First-principles data

Formula & Space group & Functional & Atomic volume [Å3/atom] \\
\hline
ZrIrNi & P2$_1$/m & r²SCAN+rVV10 & 15.7 \\